- Co5Pd3 intermetallic (I4/mmm): GGA-PBEsol bulk modulus 216 GPa